Calculated properties

compound & system & functional & remark & quadrupolar coupling constant χ of oxygen-17 [MHz] \\
\hline
ferroelectric orthorhombic hafnium oxide & complex formed by the O vacancy and an Y atom occupying a Hf lattice site, charge 0, spin 1/2, on the O site with 3 Hf at a mean 2.10 Å, about C1 symmetry, nucleus: O with 3 Hf at 2.07 to 2.16 Å and 1 Y at 3.01 Å, 4.76 Å from the atom with the most spin & DD-PBE0 on HSE06 geometries & the electron may be partly the host's own; the sign means little, as η is near 1 & 1.30 \\